[r2SCAN + SOC] yttrium mononitride (P6₃/mmc, No. 194): spin splitting ΔEVB = 0.00 meV, valence-band spin-splitting strength αv = 0.00 eV Å, spin-splitting energy ΔE (CB) = 0.00 meV, spin-splitting strength α in the conduction band = 0.00 eV Å
[r2SCAN + SOC] ZnHf(SO₄)₃ (R3c, No. 161): spin splitting ΔEVB = 4 meV, spin-splitting energy ΔE (CB) = 0.00 meV
[r2SCAN + SOC] alpha-Bi₄(P₂Se₆)₃: spin splitting ΔEVB = 0.00 meV, valence-band spin-splitting strength αv = 0.00 eV Å, spin-splitting energy ΔE (CB) = 0.00 meV, spin-splitting strength α in the conduction band = 0.00 eV Å
[r2SCAN + SOC] C6H20I4N2O2Pb (P21/c): spin splitting ΔEVB = 0.00 meV, valence-band spin-splitting strength αv = 0.00 eV Å, spin-splitting energy ΔE (CB) = 0.00 meV, spin-splitting strength α in the conduction band = 0.00 eV Å
[r2SCAN + SOC] K₃TlCe₂Se₆ (C2/m, No. 12): spin splitting ΔEVB = 0.00 meV, valence-band spin-splitting strength αv = 0.00 eV Å, spin-splitting energy ΔE (CB) = 0.00 meV, spin-splitting strength α in the conduction band = 0.00 eV Å
[r2SCAN + SOC] C₁₃H₁₀N₄O (P-1, No. 2): spin splitting ΔEVB = 0.00 meV, valence-band spin-splitting strength αv = 0.00 eV Å, spin-splitting energy ΔE (CB) = 0.00 meV, spin-splitting strength α in the conduction band = 0.00 eV Å
[r2SCAN + SOC] LiTlSnF₄ (P2₁/m, No. 11): spin splitting ΔEVB = 0.00 meV, valence-band spin-splitting strength αv = 0.00 eV Å, spin-splitting energy ΔE (CB) = 0.00 meV, spin-splitting strength α in the conduction band = 0.00 eV Å
[r2SCAN + SOC] TlPb₂LaBr₈ (P2/m, No. 10): spin splitting ΔEVB = 0.00 meV, valence-band spin-splitting strength αv = 0.00 eV Å, spin-splitting energy ΔE (CB) = 0.00 meV, spin-splitting strength α in the conduction band = 0.00 eV Å
[r2SCAN + SOC] BaHfN₂ (P4/nmm, No. 129): spin splitting ΔEVB = 0.00 meV, valence-band spin-splitting strength αv = 0.00 eV Å, spin-splitting energy ΔE (CB) = 0.00 meV, spin-splitting strength α in the conduction band = 0.00 eV Å
[r2SCAN + SOC] K₂Ni₃Se₄ (Fmmm, No. 69): spin splitting ΔEVB = 0.00 meV, valence-band spin-splitting strength αv = 0.00 eV Å, spin-splitting energy ΔE (CB) = 0.00 meV, spin-splitting strength α in the conduction band = 0.00 eV Å
[r2SCAN + SOC] BiSb7Te12 (C2/m): spin splitting ΔEVB = 0.00 meV, valence-band spin-splitting strength αv = 0.00 eV Å, spin-splitting energy ΔE (CB) = 0.00 meV, spin-splitting strength α in the conduction band = 0.00 eV Å
[r2SCAN + SOC] BaAg₂Se₂ (I4₁/amd, No. 141): spin splitting ΔEVB = 0.00 meV, valence-band spin-splitting strength αv = 0.00 eV Å, spin-splitting energy ΔE (CB) = 0.00 meV, spin-splitting strength α in the conduction band = 0.00 eV Å
[r2SCAN + SOC] ferroelectric orthorhombic hafnia: spin splitting ΔEVB = 1 meV, valence-band spin-splitting strength αv = 0.07 eV Å, spin-splitting energy ΔE (CB) = 88 meV
[r2SCAN + SOC] C10H8CdN2O2S2 (P21/c): spin splitting ΔEVB = 0.00 meV, valence-band spin-splitting strength αv = 0.00 eV Å, spin-splitting energy ΔE (CB) = 0.00 meV, spin-splitting strength α in the conduction band = 0.00 eV Å
[r2SCAN + SOC] Ca₃H₅Br (Cmcm, No. 63): spin splitting ΔEVB = 0.00 meV, valence-band spin-splitting strength αv = 0.00 eV Å, spin-splitting energy ΔE (CB) = 0.00 meV, spin-splitting strength α in the conduction band = 0.00 eV Å
[r2SCAN + SOC] C₁₅H₁₈O₃S (P2₁, No. 4): spin splitting ΔEVB = 0.00 meV, spin-splitting energy ΔE (CB) = 0.00 meV
[r2SCAN + SOC] Sr₂PN₃ (Cmcm, No. 63): spin splitting ΔEVB = 0.00 meV, valence-band spin-splitting strength αv = 0.00 eV Å, spin-splitting energy ΔE (CB) = 0.00 meV, spin-splitting strength α in the conduction band = 0.00 eV Å
[r2SCAN + SOC] Ca₂TeO₅ (C2/c, No. 15): spin splitting ΔEVB = 0.00 meV, valence-band spin-splitting strength αv = 0.00 eV Å, spin-splitting energy ΔE (CB) = 0.00 meV, spin-splitting strength α in the conduction band = 0.00 eV Å
[r2SCAN + SOC] YPSe₂S₂ (P-1, No. 2): spin splitting ΔEVB = 0.00 meV, valence-band spin-splitting strength αv = 0.00 eV Å, spin-splitting energy ΔE (CB) = 0.00 meV, spin-splitting strength α in the conduction band = 0.00 eV Å
[r2SCAN + SOC] SrSnV₂O₈ (P-3m1, No. 164): spin splitting ΔEVB = 0.00 meV, valence-band spin-splitting strength αv = 0.00 eV Å, spin-splitting energy ΔE (CB) = 0.00 meV, spin-splitting strength α in the conduction band = 0.00 eV Å
[r2SCAN + SOC] CaLa₄Cu₆S₁₀ (P-1, No. 2): spin splitting ΔEVB = 0.00 meV, valence-band spin-splitting strength αv = 0.00 eV Å, spin-splitting energy ΔE (CB) = 0.00 meV, spin-splitting strength α in the conduction band = 0.00 eV Å
[r2SCAN + SOC] C8H18BBr2NO2 (P-1): spin splitting ΔEVB = 0.00 meV, valence-band spin-splitting strength αv = 0.00 eV Å, spin-splitting energy ΔE (CB) = 0.00 meV, spin-splitting strength α in the conduction band = 0.00 eV Å
[r2SCAN + SOC] ZnF2·2H2O (C2/m): spin splitting ΔEVB = 0.00 meV, valence-band spin-splitting strength αv = 0.00 eV Å, spin-splitting energy ΔE (CB) = 0.00 meV, spin-splitting strength α in the conduction band = 0.00 eV Å
[r2SCAN + SOC] La₃Re₂O₉ (P-1, No. 2): spin splitting ΔEVB = 0.00 meV, valence-band spin-splitting strength αv = 0.00 eV Å, spin-splitting energy ΔE (CB) = 0.00 meV, spin-splitting strength α in the conduction band = 0.00 eV Å
[r2SCAN + SOC] BaLaO₂I (P2₁/m, No. 11): spin splitting ΔEVB = 0.00 meV, valence-band spin-splitting strength αv = 0.00 eV Å, spin-splitting energy ΔE (CB) = 0.00 meV, spin-splitting strength α in the conduction band = 0.00 eV Å
[r2SCAN + SOC] ReBr3 (R-3m): spin splitting ΔEVB = 0.00 meV, valence-band spin-splitting strength αv = 0.00 eV Å, spin-splitting energy ΔE (CB) = 0.00 meV, spin-splitting strength α in the conduction band = 0.00 eV Å
[r2SCAN + SOC] KCaP₃O₉ (Pnma, No. 62): spin splitting ΔEVB = 0.00 meV, valence-band spin-splitting strength αv = 0.00 eV Å, spin-splitting energy ΔE (CB) = 0.00 meV, spin-splitting strength α in the conduction band = 0.00 eV Å
[r2SCAN + SOC] YSCl (Pmmn, No. 59): spin splitting ΔEVB = 0.00 meV, valence-band spin-splitting strength αv = 0.00 eV Å, spin-splitting energy ΔE (CB) = 0.00 meV, spin-splitting strength α in the conduction band = 0.00 eV Å
[r2SCAN + SOC] NHS₇ (Pnma, No. 62): spin splitting ΔEVB = 0.00 meV, valence-band spin-splitting strength αv = 0.00 eV Å, spin-splitting energy ΔE (CB) = 0.00 meV, spin-splitting strength α in the conduction band = 0.00 eV Å
[r2SCAN + SOC] Ca₂CeHfP₄ (P2/m, No. 10): spin splitting ΔEVB = 0.00 meV, valence-band spin-splitting strength αv = 0.00 eV Å, spin-splitting energy ΔE (CB) = 0.00 meV, spin-splitting strength α in the conduction band = 0.00 eV Å
[r2SCAN + SOC] AsS₂ (C2, No. 5): spin splitting ΔEVB = 4 meV, spin-splitting energy ΔE (CB) = 33 meV, spin-splitting strength α in the conduction band = 0.28 eV Å
[r2SCAN + SOC] Zn(AsF₆)F (Imma, No. 74): spin splitting ΔEVB = 0.00 meV, valence-band spin-splitting strength αv = 0.00 eV Å, spin-splitting energy ΔE (CB) = 0.00 meV, spin-splitting strength α in the conduction band = 0.00 eV Å